First-principles data

Crystal, Symmetry, System, Method, Remark, Result
gas-phase negative ion formation via e⁻ + TiCl2(NH2)2 → TiCl(NH2)2⁻ + Cl, -, -, B2GP-PLYP-D3(BJ)//ωB97X-D3(BJ), not checked against measurements; a ground state's spin is unsure, minimum energy thermochemically required for the reaction at 0 K 3.89 eV
amorphous Al2O3 with 7.2 OH/nm², -, "reaction O-H* + MoCl5 → O-MoCl4* + HCl at a full inhibitor layer of HCOOH (bound by HCOOH + OH* → CHO2* + H2O; 4.5 per nm²), less one molecule per cell,, 1.11 nm² cell, gas at 10 Pa", transition-state theory on optB88-vdW//r2SCAN+rVV10, not checked against measurements; one patch of a glass that a learned potential made; the slab has a lower form; with estimated vibrations, "log10 of the site-normalised net rate (s⁻¹) at 250 °C, parallel reactions not considered -6.6; log10 of the site-normalised net rate (s⁻¹) at 400 °C, parallel reactions not considered -3.9; log10 of the site-normalised net rate (s⁻¹) at 550 °C, parallel reactions not considered -3.2"
gaseous AlCl2(Me-amd), -, "name: dichloro(N,N'-dimethylacetamidinato)aluminium", ωB97X-D3(BJ), -, "Hirshfeld partial charge on aluminum 0.46 e; Hirshfeld charge on each Cl atom -0.25 e; Hirshfeld charge on the N,N'-dimethylacetamidinato ligand 0.05 e"
HfZrO4, Pc, "Mn on Hf's site, net spin 3 μB at charge 0 and 4 μB at charge -1", HISS, "from an extrapolated curve; such barriers missed their lab check, and real ones can be far lower", "Eb,n (classical, CC diagram, q = 0 before capture) 1.34 eV"
"*H2O + *Br → *HBr + *OH on MoSi2(10-11) (hexagonal, Si-terminated)", -, -, RPBE//rev-vdW-DF2, the surface itself rearranges, "ETS − EIS, with the reactants adsorbed separately as the initial state 0.58 eV"
O interstitial defect in amorphous InGaZnO4, -, "at a site where it rests at charge 0 as a peroxide ion, with O bonded to Ga at 1.86 Å, and O bonded to Zn at 2.01 Å, In at 2.15 Å", r²SCAN, "a learned potential made the glass; not checked against measurements, and a related check on crystals missed; a single hole may be bound too weakly; one site in one model", correlation energy U -0.49 eV
an isolated pair of neutral H and Ca atoms, -, "lowest electronic state found, relative to the separate atoms", scalar-relativistic CCSD(T), not checked against measurements, energy relative to the separated atoms at R = 1.3 Å 1.650 eV; energy relative to the separated atoms at R = 1.4 Å 0.485 eV; energy relative to the separated atoms at R = 1.5 Å -0.356 eV
amorphous Si3N4 with 4.3×10¹⁴ cm⁻² NH2 and 4.3×10¹⁴ cm⁻² NH, -, "reaction Ru(PhEt)(Et-chd) → Ru(PhEt)* + Et-chd (Ru(PhEt)(Et-chd) = (1-ethyl-1,4-cyclohexadiene)(ethylbenzene)ruthenium) at a full inhibitor layer of acetic acid (bound by AcOH + NH2* → C2H3O2* + NH3; 4.3 per nm²), less one molecule per cell,, 1.16 nm² cell, gas at 10 Pa", transition-state theory on optB88-vdW//r2SCAN+rVV10, "not checked against measurements; crowded by its periodic images; from a constrained structure, not a true saddle; its edge-sharing tetrahedra may be unusually reactive; one patch of a glass that a learned potential made; the separated products may be too high; the slab has a lower form; with estimated vibrations", "log10 of the site-normalised net rate (s⁻¹) at 150 °C, parallel reactions not considered -15.7; log10 of the site-normalised net rate (s⁻¹) at 250 °C, parallel reactions not considered -11.7; log10 of the site-normalised net rate (s⁻¹) at 350 °C, parallel reactions not considered -9.0"
a Si dangling bond (backed by two Si and one O) near the interface of SiO2 on Si(001), -, "1.2 Å into the Si from interface 1, total charge 0, reaction: Si• + H2O → Si-OH + H", LC-ωPBE, "one path at one site in one model; the released atom ends up bonded, not free; an end point may not be fully relaxed; more than one step, with one saddle converged; not checked against measurements", activation energy of the reverse reaction 1.36 eV
"MFM capacitor at 0 V (ferroelectric: Pca21 Hf0.5Zr0.5O2 (111), both electrodes: Ir (111))", -, "6 cation planes thick, ordered alloy, fcc Ir strained to fit the film, abrupt single-domain model, polarization counted from cubic fluorite", r2SCAN+rVV10, not checked against measurements, electric field across the film thickness (negative when opposing the polarisation) 1.0 MV/cm
additional phosphorus atom in the amorphous Ta2N matrix, -, "relaxed from the largest voids, mean over sites", r²SCAN, this method missed its lab check; a learned potential made the glass; the glass settled further at some sites; other atoms move most in some hops; single hops understate the barrier to diffusion, minimum single-hop barrier 2.08 eV; saddle-point energy of the lowest-barrier hop relative to bulk P 0.13 eV
Gd-substituted wurtzite AlN (8.33% cation-site substitution), -, "(0001) film at -3% biaxial strain, one quasi-random Al44Gd4N48 cell, uniform polarization reversal through the layered hexagonal structure", PBEsol, the same calculation in r2SCAN+rVV10 missed its lab check; real films switch at far lower fields, "homogeneous-switching coercive field from the path's steepest slope, forward 56.6 MV/cm; backward intrinsic coercive field (maximum-slope estimate from the switching path) 57.9 MV/cm"